Simulation summary

Compound & Space group & Functional & Largest atomic spin magnetic moment [μB] \\
\hline
CoNbF7 & #11 & PBE+U & 2.790 \\